Simulation summary

WOCl4 at Si-terminated WSi2(112) (tetragonal polymorph) precovered by 3.2 N(CH3)2 per nm², 1.24 nm² cell by rev-vdW-DF2 -> minimum bond length from adsorbed-species tungsten to surface silicon 2.53 Å, nearest-neighbour distance from adsorbate W to surface W 3.38 Å, minimum bond length from adsorbed-species chlorine to surface silicon 2.22 Å, minimum bond length from adsorbed-species oxygen to surface silicon 1.78 Å, r_max(W–Cl), adsorbate-internal bonds 2.72 Å, W-O bond length of the adsorbed species 1.82 Å